DFT results

Calculations on the orthorhombic calcium dichloride(010) surface (Pnnm) (19.2 Å film) with LAK (remark: doubtful: it includes the strain energy of another functional's geometry) yield a surface energy of 0.4 J/m2.

With PW91, we obtain for the TiSiC₂(112̄0) surface (R3m) (7.9 Å film) (remark: doubtful: it includes the strain energy of another functional's geometry) a surface energy of 1.9 J/m2.